crystal & functional & d(I–Si) at the transition state for the bond being cleaved [Å] & magnitude of the TS imaginary frequency with the slab atoms held fixed [cm-1] & net atomic Bader charges summed over the adsorbate in the transition state [e] & zero-point energy contribution to the forward activation barrier [eV] \\
\hline
the reaction SiI3* → SiI2* + I* on Ni/Si-terminated NiSi(010) (axes b < a < c) & rev-vdW-DF2 & 3.39 & 21 & -0.51 & 0.00 \\